Computed values

When the gas-phase dissociative ionization e⁻ + ZrCp(NMe2)3 → ZrCp(NMe2)2 + NMe2⁺ + 2 e⁻ is calculated with r²SCAN-D4//ωB97X-D3(BJ) (remark: not checked against measurements; a ground state's spin is unsure; the ion is taken intact, though it has a lower isomer), the thermochemical threshold energy at 0 K is 11.94 eV. We ran r²SCAN-D4//ωB97X-D3(BJ) on H⁺ fragment ion production via e⁻ + BHBr → BBr + H⁺ + 2e⁻ in the gas phase (remark: not checked against measurements) and found that its thermochemical threshold energy at 0 K is 16.67 eV. When the gas-phase dissociative ionization e⁻ + IrCp(C2H4)2 → IrCp(C2H4) + C2H4⁺ + 2 e⁻ is calculated with r²SCAN-D4//ωB97X-D3(BJ) (remark: not checked against measurements), the thermochemical threshold energy at 0 K is 12.38 eV. When dissociative electron attachment to gas-phase YOCl yielding O⁻ and YCl is calculated with CCSD(T)//ωB97X-D3(BJ) (remark: not checked against measurements), the thermochemical threshold energy at 0 K is 5.09 eV.